1. ordered ReSe0.5S1.5 in P-1: vdW-DF-cx E_form -0.56 eV atom⁻¹
2. Mn1 O6 Si1 Sn1 in P312: r2SCAN+U mass per unit volume 5.74 g/cm^3, energy relative to competing phases 49 meV/atom
3. Rb2BaHf4Ge3O16 in Cm, (110) surface: DFT (r2SCAN) (remark: may be polar) surface energy σ 0.79 J m-2
4. ordered AlSb0.75As0.25 in P-43m: r2SCAN+rVV10 E_form -0.30 eV atom⁻¹
5. Ba5 Ca1 P3 in P31m: DFT (r2SCAN) photon-energy span of the optically clear window above the lowest-lying plasmon mode 0.00 eV, width of the spectral range with hyperbolic behavior 0.43 eV, CIELAB chroma 2, lightness L* 56, a* 1, CIELAB b* -2
6. S4 Sn1 Zn2 in I-42m: DFT (r2SCAN) net spin moment 0.00 μB/atom
7. Nb1 O3 Rb1 in Cmcm: r2SCANh calculated direct band gap 5.25 eV, calculated band gap including spin-orbit coupling 5.13 eV, mass per unit volume 4.12 g/cm^3, energy relative to competing phases 76 meV/atom
8. Er1 Nb1 O6 Sr2 in P2_1/c: r2SCAN+rVV10 volume 13.8 Å³ per atom